First-principles data

DFT-r2SCAN run on Au8In2Sb (space group C2/m) finished: calculated E_gap = 0.00 eV
DFT-HSE06 run on Ba4La2Cu6O13 (space group No. 69) finished: calculated E_gap = 2.45 eV
DFT-HSE06 run on 1T-vanadium disulfide finished: calculated E_gap = 0.40 eV
DFT-HSE06 run on Y6Sb2TeSe3 (space group No. 12) finished: calculated E_gap = 0.00 eV
r²SCAN+rVV10 run on Y5Ge2Bi2 (space group No. 64) finished: calculated E_gap = 0.00 eV
DFT-HSE06 run on La4Cu4O4SeS3 (space group No. 99) finished: calculated E_gap = 2.85 eV
DFT-HSE06 run on AlOF (aluminium oxyfluoride) (space group No. 14) finished: calculated E_gap = 7.15 eV
DFT-HSE06 run on Bi2OSe2 (space group P4/nmm) finished: calculated E_gap = 1.10 eV